Simulation summary

tetragonal TaP (tantalum monophosphide) (I41md, #109), (110) slab, 5.9 Å thick; DFT-PBEsol; work function: 3.93 eV
orthorhombic Cu3Sn (Pmmn, #59), (100) slab, 4.3 Å thick; DFT-PBE; mean distance to the nearest neighbour: 2.613 Å; distance between the film's outermost nuclei: 2.704 Å; shortest distance between two atoms: 2.546 Å
1T-tantalum disulphide, two-dimensional (2D) nanosheet, 1-layer-thick film; PBE+D3(BJ); cleavage energy: 0.59 J/m²
tetragonal Zr2Ir (I4/mcm, #140), Cu_{Ir}, 1 out of 8; DFT (LDA); density of states within about 0.4 eV of the Fermi level: 1.156 states/eV per atom